Computed values

With r2SCAN+rVV10, we obtain for the ligand transfer O* + Htfac → O-H* + tfac* (tfac = trifluoroacetylacetonate), which hands tfac to a top Zr atom (originally bonded to 6 O) on clean (-111)-oriented slab of monoclinic ZrO<sub>2</sub> (in-plane supercell area: 1.33 nm2) a length of the new O-Zr bond in the product of 2.26 Å and a length of the new H-O bond in the product of 0.96 Å.